Calculated properties

Sn3Co4LaSb9 (R3, no. 146) (temperature: 600, bands: hse06, carriers: electrons, doping: 19) was studied in perturbation theory (r²SCAN), where its ε_inf specified in the AMSET settings equals 33.4.
TaCu3Te3Se (R3m, no. 160) (temperature: 600, bands: hse06, carriers: holes, doping: 19) was studied in perturbation theory (r²SCAN), where its ε_inf specified in the AMSET settings equals 8.3.
Within perturbation theory (r²SCAN), SnCsSb (P6_3mc, no. 186) (temperature: 600, bands: hse06, carriers: electrons, doping: 19) is found to have an ε_inf specified in the AMSET settings of 9.9.
Within perturbation theory (r²SCAN), SnS2 (Fd-3m, no. 227) is found to have an ε_inf specified in the AMSET settings of 6.4.
Within perturbation theory (r²SCAN), HgCuAgSiTe4 (I-4, no. 82) (temperature: 600, bands: hse06, carriers: holes, doping: 19) is found to have an ε_inf specified in the AMSET settings of 12.0.
Within perturbation theory (r²SCAN), HfCuTlS3 (P2_1/m, no. 11) (temperature: 900, bands: hse06, carriers: electrons, doping: 19) is found to have an ε_inf specified in the AMSET settings of 7.8.
CsGe7P15 (R3m, no. 160) (temperature: 900, bands: hse06, carriers: electrons, doping: 19) was studied in perturbation theory (r²SCAN), where its ε_inf specified in the AMSET settings equals 11.2.
Within perturbation theory (r²SCAN), TaAu2CuTe4 (P-42c, no. 112) is found to have an ε_inf specified in the AMSET settings of 9.0.
ordered W0.5Mo0.5Te2 (Cm, no. 8) (temperature: 600, bands: hse06, carriers: holes, doping: 19) was studied in perturbation theory (r²SCAN), where its ε_inf specified in the AMSET settings equals 13.8.
Within perturbation theory (r²SCAN), Ag2MgGeTe4 (I-4) (temperature: 900, bands: hse06, carriers: holes, doping: 19) is found to have an ε_inf specified in the AMSET settings of 9.8.
SnCaN2 (Fd-3m, no. 227) (temperature: 600, bands: hse06, carriers: holes, doping: 19) was studied in perturbation theory (r²SCAN), where its ε_inf specified in the AMSET settings equals 6.8.
Within perturbation theory (r²SCAN), SnCaBa (Pnma, no. 62) (temperature: 600, bands: hse06, carriers: electrons, doping: 19) is found to have an ε_inf specified in the AMSET settings of 14.2.
BaCu2TiTe4 (P3121) (temperature: 600, bands: hse06, carriers: electrons, doping: 19) was studied in perturbation theory (r²SCAN), where its ε_inf specified in the AMSET settings equals 11.3.
Within perturbation theory (r²SCAN+U), hexagonal perovskite NiBaO3 (temperature: 900, bands: hse06, carriers: electrons, doping: 19) is found to have an ε_inf specified in the AMSET settings of 5.5.
BiTlTe2 (R3m, no. 160) (temperature: 300, bands: hse06, carriers: electrons, doping: 19) was studied in perturbation theory (r²SCAN), where its ε_inf specified in the AMSET settings equals 18.3.
Within perturbation theory (r²SCAN), SnGeTeS (R3m) (temperature: 300, bands: hse06, carriers: holes, doping: 19) is found to have an ε_inf specified in the AMSET settings of 24.8.